OH-terminated α-cristobalite SiO2(101) bearing 4.9 single Si–OH groups per square nanometer, C atom (in C13H17O4Zr; bonded to 3 C and Zr) of the adsorbed product of the step O-Zr(MeCp)2(OMe)* + O3 → O-Zr(MeCp)(OMe)(MeCpO3)* (earlier: Zr(MeCp)2Me(OMe) binds at O-H and loses Me as CH4), surface concentration Γ = 0.61 nm⁻² / HSE06 ΔSCF on r2SCAN+rVV10 geometries (remark: not checked against measurements; the product may have lower forms) / core-level C 1s binding-energy shift (relative to C bonded to 3 C and Zr in gaseous Zr(MeCp)2Me(OMe)): 0.93 eV
polar orthorhombic HfO2 (No. 29), Sc-vacancy pair (Sc_{Hf}–V_{O}), +2 charge state, spin-1/2, at the O site with 3 Hf neighbors at an average distance of 2.10 Å, near-C1 symmetry / PBEsol on HSE06 geometries (remark: the electron may be partly the host's own) / total net spin on hafnium atoms: -0.03 electrons / total net spin on oxygen atoms: 1.04 electrons / total net spin on scandium atoms: -0.01 electrons
initially bare Al(110), then modified (added F: 4.4 per nm²), recoil ejection of AlF2 from the surface, kick along the outward normal to the group AlF2 as a whole, which has 2 Al-F bonds to the surface and whose Al lies 1.43 Å below the highest atom, 0.90 nm² cell at 0 K / RPBE on r2SCAN geometries (remark: the same calculation in r2SCAN missed its lab check on differences between elements' cohesive energies) / rigid separation energy of neutral AlF2 from the surface (no atoms relaxed): 3.54 eV
clean β-Si3N4(0001) slab, O atom (in C5HF6O2; bonded to C, and to Si of the surface; one of 2 alike) of reacted hexafluoroacetylacetone (enol) (split into C5HF6O2 (on N and Si) and H (on N)), surface concentration Γ = 0.67 nm⁻² / r2SCAN on r2SCAN+rVV10 geometries (remark: the surface is metastable, as it has a lower form; other products may be lower) / net Bader charge of the oxygen atom in the ground state: -1.29 e / QTAIM charge of O in the presence of the core hole, including the hole's charge: -0.75 e / Bader electron gain ΔN of the adsorbate in response to core ionization (overestimates the transferred charge): 0.36 / highest minus lowest initial-state O 1s core-level shift (CLS) among like atoms: 0.16 eV
NH3-mediated hydrolytic Ge–Ge scission of Ge(GeH3)2(OH)-GeH3, a cluster model for germanium, in water, 1 M etchant, 3 more waters treated explicitly, associative channel / LC-ωPBE-D3(BJ)/SMD//B3LYP-D4 (remark: this method missed its lab check; in ωB97M-V/SMD it lies below a neighboring minimum, so is no barrier from that side) / Gibbs free energy difference ΔG at 25 °C of transition state 1 (Ge-O formation accompanied by H transfer) with respect to the sum of the isolated reactants: 48.2 kJ/mol
gaseous Pd(allyl)2, name: bis(allyl)palladium / binary-encounter-Bethe (BEB) theory on G0W0 levels//ωB97X-D3(BJ) (remark: not checked against measurements) / total electron-impact ionization cross section Q_ion(8 eV): 0.0771 Å² / total electron-impact ionization cross section Q_ion(10 eV): 0.911 Å² / total electron-impact ionization cross section Q_ion(12 eV): 2.36 Å² / total electron-impact ionization cross section Q_ion(15 eV): 5.20 Å² / total electron-impact ionization cross section Q_ion(20 eV): 10.3 Å² / total electron-impact ionization cross section Q_ion(30 eV): 17.4 Å²
fluorinated wurtzite ZnO(10-10), with 11.9 F per nm², Ga atom (in C2H6Ga; bonded to 2 C, and to F and O of the surface) of reacted GaMe3 (split into C2H6Ga (on F and O) and CH3 (on Zn)), coverage 0.75 per nm² / r2SCAN+rVV10 (remark: the surface is metastable, as it has a lower form; other products may be lower) / shortest Ga-C bond distance: 1.94 Å / longest Ga–C bond: 1.95 Å / adsorbate–surface Ga–F bond length: 1.95 Å / adsorbate–surface Ga–O bond length: 2.03 Å / z coordinate relative to the highest non-hydrogen atom of the slab without adsorbate: 0.3 Å
CSi (No. 216), shear plane (110), shear direction [1-10], remaining stresses zero / r²SCAN / min. phonon freq. (45.5% shear strain, small-supercell q-points, excl. Γ acoustic modes, imaginary if < 0): 4.15 THz
a-InGaZnO4 slab with a surface OH concentration of 6.9 per nm², reaction O-H* + InCp → O-In* + CpH (first ligand exchange), cell area 1.16 nm² / HSE06-D3(BJ)//r2SCAN+rVV10 (remark: one patch of a glass that a learned potential made) / position of the reacted slab's lowest empty electronic state relative to E_vac after release of any product gas: -3.66 eV
free-standing (001) slab of antipolar orthorhombic (Pbca) ZrO2 with 6 cation layers, orientation given for a 10.1 × 5.3 × 5.1 Å bulk cell, uncapped, yttrium doping in the second cation plane, 2 Y in place of Zr with 1 oxygen vacancy per 53 Å² cell / r2SCAN+rVV10 (remark: this method missed its lab check; the doped film is only metastable with the dopants in the middle; includes a rearrangement of a face with the dopants in the middle) / Y segregation energy relative to the slab centre (negative if favourable): -0.505 eV per Y
W(CO)6 adsorption on GaN(0001) covered by OH on 0.75 and H2O on 0.25 of the top Ga atoms, 0.95 intact molecules per nm² / r2SCAN+rVV10 (remark: the slab has an unscreened polarization field; the surface is metastable, as it has a lower form) / net charge of the adsorbed species by Bader partitioning: -0.01 e / adsorption-induced vacuum level shift: -0.06 eV
the gas-phase insertion SiCl(CH3)3 + GeH2 → CH3Si(CH3)2GeH2Cl / transition-state theory with Eckart tunneling on ωB97M-V//ωB97X-D3(BJ) (remark: this method missed its lab check on rates; may be far slower at low pressure) / log₁₀ reaction probability per collision (100 °C, high-pressure limit): -8.5 / log₁₀ reaction probability per collision (200 °C, high-pressure limit): -7.7 / log₁₀ reaction probability per collision (300 °C, high-pressure limit): -7.2 / log₁₀ reaction probability per collision (400 °C, high-pressure limit): -6.9
H2F3⁻-mediated Si–O bond scission in the SiO2 model cluster Si(OSiH3)(OH)2-OH in water, 1 M etchant, 3 more waters treated explicitly, associative channel / LC-ωPBE-D3(BJ)/SMD//B3LYP-D4 (remark: this method missed its lab check) / Gibbs free energy of the reactant complex relative to the separated reactants at 25 °C: 13.5 kJ/mol / Gibbs free energy difference ΔG at 25 °C of transition state 1 (Si-F formation accompanied by H transfer) with respect to the sum of the isolated reactants: 55.5 kJ/mol / ΔG of the first intermediate (adduct) vs. separated reactants at 25 °C: 34.7 kJ/mol / Gibbs free energy change from the separated reactants to the second intermediate, an adduct, at 25 °C: 26.1 kJ/mol / Gibbs free energy of TS2 (Si–O bond cleavage) relative to the separated reactants at 25 °C: 31.4 kJ/mol / ΔG of the product complex vs. separated reactants (25 °C): 6.8 kJ/mol
In(OH)2(H2O)-AsH2 + H2O2 reaction in water (In–As bond oxidation, cluster model of InAs), no additional explicit water molecules, 1 M etchant, stepwise oxidation / ωB97M-V/SMD//B3LYP-D4 (remark: this method missed its lab check; the change with temperature is unreliable; B3LYP-D4 and ωB97M-V disagree, so the saddle may be misplaced; probably too high, as this functional overestimates saddles with a long O-O bond; the metal has fewer neighbors than in many solids, so may react far more easily than its film; the metal may hold too few waters; ωB97M-V's barriers on metals are below measured ones) / largest free energy barrier at 80 °C measured from the reactants or any preceding minimum: 134.4 kJ/mol / log10 of the pseudo-first-order Eyring rate constant per bond in s⁻¹ at 80 °C and 1 mol/L etchant: -7.0
ZnO, layered hexagonal, buckling suppressed by constraint, cation-site dopants Li (8.33%) and B (8.33%), fully relaxed, single Zn40Li4B4O48 SQS / GGA-PBEsol (remark: the same calculation in HSE06 missed its lab check) / computed E_gap (counting any defect levels): 0.86 eV
gaseous Ru(CO)2(N2), name: dicarbonyl(dinitrogen)ruthenium / G0W0@ωB97X-D3(BJ)//ωB97X-D3(BJ) (remark: not checked against measurements) / electron binding energy of occupied level 7, numbered downward from the highest with degenerate levels taken together: 15.8 eV / electron binding energy of occupied level 8, numbered downward from the highest with degenerate levels taken together: 16.7 eV / electron binding energy of occupied level 9, numbered downward from the highest with degenerate levels taken together: 17.3 eV / electron binding energy of occupied level 10, numbered downward from the highest with degenerate levels taken together: 18.4 eV / electron binding energy of occupied level 11, numbered downward from the highest with degenerate levels taken together: 20.5 eV / electron binding energy of occupied level 12, numbered downward from the highest with degenerate levels taken together: 34.1 eV